4H-carborundum, Mn_{i}, polytype 4H, defect charge +1, defect conc. 1E20/cm3, excl. free-carrier scattering, directional avg. by r2SCAN + T-matrix and Boltzmann transport (remark: this method missed its lab check on dopants that give free carriers; the defect's scattering is probably a little low) => phonon thermal conductivity at room temperature including only the defect's force-constant perturbation and not its mass 323 W m⁻¹ K⁻¹